Calculations on Ga2In4PAs5 in No. 25 with PBEsol yield a lattice constant a of 4.167 Å, a lattice constant b of 4.179 Å and a lattice constant c of 17.78 Å.